[LDA] intermetallic VCu (Pm3̄m), on the lattice of VRu: density of electronic states g(E) within roughly 0.2 eV on either side of the Fermi level = 1.105 states/eV per atom, Fermi-surface average of v_F = 2.166 10⁵ m/s
[GGA-PBEsol] TiGe (titanium germanide) (Imm2), on the lattice of SnGe: density of electronic states g(E) within roughly 0.2 eV on either side of the Fermi level = 0.985 states/eV per atom, spin polarization P close to the Fermi level = 28.82 %, largest on-site spin moment = 1.167 μ_B
[HISS] intermetallic TiAgZnSn (P4mm): density of electronic states g(E) within roughly 0.2 eV on either side of the Fermi level = 0.386 states/eV per atom, Fermi-surface average of v_F = 5.027 10⁵ m/s
[optB88-vdW] FrNiH (francium nickel hydride) (Cmcm): density of electronic states g(E) within roughly 0.2 eV on either side of the Fermi level = 0.478 states/eV per atom
[GGA-PBEsol] intermetallic BaRh₂Sn (R3̄m), -1.5% uniaxial strain along [0001]: density of electronic states g(E) within roughly 0.2 eV on either side of the Fermi level = 0.694 states/eV per atom, Fermi-surface average of v_F = 4.448 10⁵ m/s, E(ε) − E(0) = 1.418 meV atom⁻¹, tension-positive uniaxial stress = -1.238 GPa
[HSE06+D3(BJ)] 1T-TiSe₂, +2.4% uniaxial strain along [1-100], other dimensions held: density of electronic states g(E) within roughly 0.2 eV on either side of the Fermi level = 0.077 states/eV per atom
[HISS+SOC] InGa₃AsSb₃ (Cm), at 1.5 GPa: density of electronic states g(E) within roughly 0.2 eV on either side of the Fermi level = 0.331 states/eV per atom
[rVV10] Na2MoBr6 (R-3), -4.5% uniaxial strain along [11-20]: density of electronic states g(E) within roughly 0.2 eV on either side of the Fermi level = 0.591 states/eV per atom, spin polarization P close to the Fermi level = 100 %, largest on-site spin moment = 1.655 μ_B, E(ε) − E(0) = 4.438 meV atom⁻¹, tension-positive uniaxial stress = -1.131 GPa